Simulation summary

With optB88-vdW, we obtain for TaW3Se6Te2 (space group #156) a near-Fermi-level density of states (DOS, window half-width ≈ 0.4 eV) of 0.238 states/eV per atom.

Calculations on a neutral Ba vacancy (14-fold site) in Ba5Pt2In (space group Fmmm) (32-atom cell) with DFT (PBEsol) yield a near-Fermi-level density of states (DOS, window half-width ≈ 0.4 eV) of 0.738 states/eV per atom.

With DFT (PBEsol), we obtain for the (110) surface of Au5CuBi4 (space group I4) (6.1 Å film) an average nearest-neighbor distance ⟨d_NN⟩ of 2.684 Å, a distance between the top and bottom atomic planes of the slab of 3.991 Å and a closest atom–atom distance of 2.559 Å.

With DFT (r2SCAN), we obtain for a Pd-for-Ni substitution (PdNi) (site 3 of 3) in Pt6Ni5P (space group #71) (with 10% palladium) a lattice constant a of 3.978 Å, a lattice parameter b of 7.035 Å, a cell parameter along the c axis of 11.53 Å, a mean dopant–neighbour distance over the 12 closest atoms of 2.739 Å and a lattice volume change on a per-atom basis of 1.851 %.

With hybrid DFT (HSE06), we obtain for an YSc2Pd3(110) slab (space group #123) (slab thickness = 7.1 Å) (remark: doubtful: it includes the strain energy of another functional's geometry) a surface formation energy of 1.15 J/m2.

With DFT (PBEsol), we obtain for Li2RhAl (space group #216) a reflectance R at λ = 589 nm of 68.76 % and a refractive index at 589 nm of 1.673.

Calculations on the (11-20) surface of SrMgAuAg (space group R3m) (7.0 Å film) with PET-OMAD-S (machine-learned potential) yield a surface formation energy of 0.74 J/m2.

Calculations on a neutral K vacancy (6-fold site) in K3TcC4N4O2 (space group P-1) (28-atom cell) with DFT (r2SCAN) yield a computed largest spacing between adjacent energy levels near the Fermi level of 2.012 eV and a computed gap between the highest occupied and lowest unoccupied levels of 0.000 eV.

With MACE-MPA-0 (machine-learned potential), we obtain for a neutral H interstitial (H_i) in Mg8LaZn4 (space group #139) (52-atom supercell, elemental reference states) an energy of formation of -0.29 eV.

With hybrid DFT (HSE06), we obtain for Sn substituting for In (site 1 of 8) in In4P3Sb (space group P1) (1 in 16) (remark: doubtful) a net spin magnetization integrated over the cell of 0.000 μB and a largest atomic spin magnetic moment of 0.000 μB.

With DFT-LDA, we obtain for a ScPo(11-20) slab (space group #194) (slab thickness = 6.0 Å) a near-Fermi-level density of states (DOS, window half-width ≈ 0.2 eV) of 0.805 states/eV per atom.

Calculations on the (11-20) surface of KTaO3 (space group R-3) (10.9 Å film) with vdW-DF-C09 yield an ionization potential (IP) of 6.22 eV.

Calculations on a Rh2Zn(001) slab (space group #139) (slab thickness = 21.9 Å) with DFT (PBEsol) yield a near-Fermi-level density of states (DOS, window half-width ≈ 0.2 eV) of 1.476 states/eV per atom.

With r²SCAN+SOC, we obtain for Pd4Ag3Cu (space group #12) a near-Fermi-level density of states (DOS, window half-width ≈ 0.4 eV) of 0.513 states/eV per atom.

Calculations on Nb substituting for Mo (site 2 of 2) in TaMo2ReSe8 (space group Pmm2) (1 in 4) with r²SCAN+rVV10 yield a lattice constant a of 3.362 Å, a lattice parameter b of 12.85 Å, a cell parameter along the c axis of 5.786 Å, a mean dopant–neighbour distance over the 6 closest atoms of 2.579 Å and a lattice volume change on a per-atom basis of 0.946 %.

Calculations on the (100) surface of Ba4GaO (space group Pmn21) (10.6 Å film) with optB88-vdW yield a near-Fermi-level density of states (DOS, window half-width ≈ 0.2 eV) of 0.536 states/eV per atom.

Calculations on a Mg2ScSn3(010) slab (space group #65) (slab thickness = 14.3 Å) with r²SCAN+D3(BJ)-ATM yield a computed E_g of 0.00 eV.

Calculations on a Ti-for-Ta substitution (TiTa) in K3TaSeTe3 (space group #160) (on 1 of 4 sublattice sites) with DFT (r2SCAN) yield a lattice constant a of 12.16 Å, a cell parameter along the c axis of 7.092 Å, a mean dopant–neighbour distance over the 4 closest atoms of 2.569 Å and a lattice volume change on a per-atom basis of -0.584 %.

Calculations on a Sb-for-Si substitution (SbSi) in MgCu2SiS2Se2 (space group #42) (on 1 of 4 sublattice sites) with PET-OMAD-S (machine-learned potential) yield an energy of substitution of 2.00 eV.

Calculations on V substituting for Si in chalcopyrite ZnSiAs2 (space group I-42d) (1 in 8) with hybrid DFT (HSE06) yield a computed gap between the highest occupied and lowest unoccupied levels of 0.829 eV, a net spin magnetization integrated over the cell of 1 μB and a largest atomic spin magnetic moment of 1.325 μB.

Calculations on a Co-for-Sc substitution (CoSc) in ScAlO3 perovskite (space group #62) (on 1 of 8 sublattice sites) with hybrid DFT (HSE06) yield a computed gap between the highest occupied and lowest unoccupied levels of 2.780 eV, a net spin magnetization integrated over the cell of 4 μB and a largest atomic spin magnetic moment of 3.090 μB.

With DFT (r2SCAN), we obtain for Ta3Pt4 (space group I4/mmm) a volume of 16.5 Å³/atom.

Calculations on an In-for-Mg substitution (InMg) in MgC2 (space group #136) (on 1 of 16 sublattice sites) with optB86b-vdW (remark: doubtful: it includes the strain energy of another functional's geometry) yield an energy of substitution of 3.17 eV.

Calculations on a LaCu3P2(100) slab (space group #12) (slab thickness = 19.8 Å) with DFT (PBEsol) yield a surface formation energy of 1.57 J/m2.